Formula & System & Method & Result \\
\hline
Si-terminated ZrSi2(021) with subsurface interstitial O & axes c < a < b, the most weakly bound atom of an adsorbed layer of 9.8 O atoms/nm² (6 per cell), with the others left on the surface, most stable site 2.58 to 5.16 Å deep & rev-vdW-DF2 & vibrational frequency of O in the fixed host (lowest of three modes) 219 cm⁻¹; vibrational frequency of O in the fixed host (middle of three modes) 455 cm⁻¹; vibrational frequency of O in the fixed host (highest of three modes) 709 cm⁻¹ \\
antipolar Pbca polymorph of HfO2 co-substituted with aluminum (3.12% of metal sites) and yttrium (3.12% of metal sites) and compensated by oxygen vacancies (1.56% of oxygen sites) & stress-free, one quasi-random Hf30AlYO63 cell & r2SCAN+rVV10 & mean Bader charge of Al 2.59 e; mean Bader charge of Hf 2.73 e; mean Bader charge of Y 2.25 e; mean Bader charge of O -1.38 e \\